DFT results

Calculations on a sheet of CuCrTe2 (P-4m2) (3 layers) with rev-vdW-DF2 yield a work function of 4.7 eV.
With GGA-PBE, we obtain for the (001) surface of galena (PbS) (Fm-3m) (9.0 Å film) an electron affinity of 3.5 eV. When PbS (Fm-3m) is measured, the electron affinity is 4.6 eV (300 K).
With r²SCANh, we obtain for Sb<sub>Cr</sub> in chromous fluoride (P2<sub>1</sub>/c, #14) (under -1.2% of biaxial strain in the (100) plane, 1 in 12) a calculated widest gap near the Fermi level of 1.528 eV, a calculated gap between filled and empty levels of 1.528 eV, a net spin moment of the cell of 43 μB and a largest spin moment on one atom of 3.104 μB.
Calculations on Al1 In5 N6 (P31m, #157) with RPBE (remark: doubtful: it includes the strain energy of another functional's geometry) yield an energy of mixing from AlN and InN in the P63mc structure of 23.47 meV/atom.
With HSE06@PBE, we obtain for the (110) facet of argutite (germanium(IV) oxide) (9.5 Å film) an electron affinity of 6.2 eV.
Calculations on InGaAl2Se6 (Pm) with GGA-PBEsol yield a volume of 26 Å³ per atom.
Calculations on As<sub>Si</sub> (4-fold site) in Cu1 Si2 Zr1 (P4/nmm, #129) (1 in 16) with GGA-PBEsol yield a density of states within about 0.4 eV of the Fermi level of 0.301 states/eV per atom.
With PBE+D3(BJ), we obtain for Cu2WS4 (P-42m) a volume of 21 Å³ per atom.
With GGA-PBEsol, we obtain for ordered KTa<sub>0.5</sub>Nb<sub>0.5</sub>O<sub>3</sub> (Fm-3m, #225) (remark: doubtful: it includes the strain energy of another functional's geometry) an energy of mixing from KTaO3 and KNbO3 in the Pm-3m structure of 0.448 meV/atom.
With PET-OMat-S (machine-learned potential), we obtain for Bi substituting for Pb (site 3 of 3) in Pb6SeTe5 (P-3m1) (1 in 18) a substitution energy of 0.7 eV.
With GGA-PBE, we obtain for the (111) surface of LuIn3 (Pm-3m) (7.8 Å film) (remark: doubtful: it includes the strain energy of another functional's geometry) a surface energy of 0.6 J/m².
With HSEsol, we obtain for ordered Sn<sub>0.125</sub>Si<sub>0.875</sub>C (R3m, #160) a calculated widest gap near the Fermi level of 1.121 eV and a calculated gap between filled and empty levels of 1.121 eV.
With mBJ, we obtain for V<sub>Lu</sub><sup>×</sup> (site 2 of 2) in ordered LuTa<sub>0.5</sub>Nb<sub>0.5</sub>O<sub>4</sub> (P2, #3) (24-atom cell) a net spin moment of the cell of 3 μB and a largest spin moment on one atom of 0.572 μB.
With LDA, we obtain for zinc telluride a calculated band gap of 1.3 eV. Experimentally, ZnTe (F-43m) has a band gap of 2.25 eV (sphalerite, at Γ).
Calculations on I12 K8 Pb1 Sn1 (P2/m, #10) with GGA-PBE (remark: doubtful: it includes the strain energy of another functional's geometry) yield an energy of mixing from K4PbI6 and K4SnI6 in the Pbam structure of -0.011 meV/atom.
Calculations on Ti2InC (P63/mmc) with r²SCAN yield a lattice constant a of 3.135 Å and a lattice constant c of 14.14 Å. When it is measured, a = 3.13, c = 14.06 Å (MAX phase).
Calculations on a 2D sheet of 1T-tantalum disulphide (P-3m1, #164) (2 layers) with PBE+D3(BJ) yield a cleavage energy of 0.6 J/m².
With r²SCAN, we obtain for the (100) Pb1 Pd1 Sr4 surface (Pmn2<sub>1</sub>, #31) (10.7 Å film) (remark: doubtful: it includes the strain energy of another functional's geometry) a surface energy of 0.5 J/m².
With HSE06@PBE, we obtain for the (001) hafnium(IV) silicate surface (P2<sub>1</sub>/c, #14) (5.0 Å film) a calculated band gap of 5.0 eV. As measured, bulk HfSiO4 (amorphous) has a band gap of 6.0 eV.
With r²SCAN+D4, we obtain for C<sub>N</sub> in α-trilithium nitride (under +1% of biaxial strain in the (0001) plane, 1 in 8) (remark: doubtful: it includes the strain energy of another functional's geometry) a substitution energy of 4.1 eV.
Calculations on a 2D sheet of ordered InSe<sub>0.5</sub>S<sub>0.5</sub> (P-3m1, #164) (4 layers) with GGA-PBE yield a calculated smallest direct gap of 0.863 eV.
With GGA-PBE, we obtain for ordered Cd<sub>0.5</sub>Hg<sub>0.5</sub>Te (P4/mmm, #123) (remark: doubtful: it includes the strain energy of another functional's geometry) an energy of mixing from CdTe and HgTe in the Fm-3m structure of 0.152 meV/atom.
With PBE+rVV10L, we obtain for the (11-20) 2H-aluminum monophosphide surface (11.7 Å film) (remark: doubtful: it includes the strain energy of another functional's geometry) a surface energy of 1.0 J/m².
Calculations on the (001) monoclinic zirconium(IV) oxide surface (10.6 Å film) with GGA-PBEsol yield an ionization potential of 7.2 eV.
Calculations on the (11-20) ordered FeSe<sub>0.5</sub>Te<sub>0.5</sub> surface (P-6m2, #187) (5.8 Å film) with GGA-PBE yield a net moment of 0.9 μB per atom.
Calculations on a (001) slab of Au1 Sn4 (about 10 Å thick) with GGA-PBEsol yield a work function of 4.4 eV.
With PBE0@PBE, we obtain for a 2D sheet of ordered W<sub>0.5</sub>Mo<sub>0.5</sub>S<sub>0.5</sub>Te<sub>1.5</sub> (Pmc2<sub>1</sub>, #26) (1 layer) (remark: doubtful) an ionization potential of 5.2 eV.
With GGA-PBEsol, we obtain for a (100) film of LaCoSi (about 8 Å thick (on the ordered crystal's own axes), with As for the outermost Si) a work function of 2.8 eV.
With GGA-PBE, we obtain for cubic double perovskite Ba<sub>2</sub>CaMoO<sub>6</sub> a lattice constant a of 8.456 Å, a density of 5.567 g/cm³, a mean distance to the nearest neighbour of 2.183 Å and a shortest distance between two atoms of 1.935 Å. Experiment gives Ba2CaMoO6 (Fm-3m) a = 8.376 Å.
Calculations on the (111) surface of L12 ZrIr3 (Pm-3m) (13.8 Å film) with GGA-PBE yield a density of states within about 0.2 eV of the Fermi level of 0.962 states/eV per atom.
Calculations on In2Ga3P2As3 (Cm) with GGA-PBEsol yield a calculated widest gap near the Fermi level of 0.393 eV and a calculated gap between filled and empty levels of 0.393 eV.
With SevenNet-0 (machine-learned potential), we obtain for NaLiI6O16 (P-4) a volume of 17 Å³ per atom.